1. NiSi2, B step (close-packed, with a triangular microfacet) on the (111) surface, fluorite structure, unreconstructed, terrace ending in a whole Si-Ni-Si layer, one layer high, from the vicinal (221) surface with terraces 11.0 Å wide, second lowest-energy edge termination in PBEsol at midway chemical potentials, whose least coordinated atom is Ni with 4 neighbours, with 1 fewer Si atom per period than the crystal and its terraces would have: LDA on rescaled PBEsol geometries (remark: rough, as it depends on the slab's thickness; such dipoles came out smaller than the few measured ones) step dipole moment per repeat unit (positive when it reduces the work function) -0.216 D
2. Al3Sc, B step (close-packed, with a triangular microfacet) on the (111) surface, L12 structure, unreconstructed, one layer high, from the vicinal (332) surface with terraces 13.3 Å wide, second lowest-energy edge termination in PBEsol at midway chemical potentials, whose least coordinated atom is Sc with 7 neighbours, with 0.33 more Sc atoms per period than the crystal and its terraces would have: r2SCAN+rVV10 on rescaled PBEsol geometries (remark: such dipoles came out smaller than the few measured ones) step dipole moment per repeat unit (positive when it reduces the work function) 0.537 D